DFT results

Experiment gives TiSi2 (Fddd) a work function of 4 eV.
Task: estimate the GGA-PBEsol result for a C49 titanium disilicide(0 0 1) slab (film 5.4 angstroms in thickness).
Answer: work function 4.52 eV

Q: What does rSCAN give for a neutral selenium vacancy defect (v_{Se}) (site 2 of 2) in KAg3Se2 [C2/m, monoclinic] (36-site supercell, all Δμ = 0 relative to the elemental phases) (remark: doubtful: it includes the strain energy of another functional's geometry)?
A: The formation energy is 1.90 eV.